DFT results

## trigonal In4Se3S [P3m1, no. 156], Pb_In (site 4 of 4), 25% Pb-doped, under +1% (0001) epitaxial strain
LDA results
remark: doubtful
total spin moment per cell: 0.009 Bohr magnetons
highest spin moment of any atom: 0.002 Bohr magnetons

## hexagonal Mg3ZnS4 [P-6m2, no. 187], Li_Zn, 1 out of 4
GGA-PBEsol results
remark: doubtful: the moment doesn't fit the electron count, so bands are partly filled on this k-mesh
total spin moment per cell: 0.541 Bohr magnetons
highest spin moment of any atom: 0.025 Bohr magnetons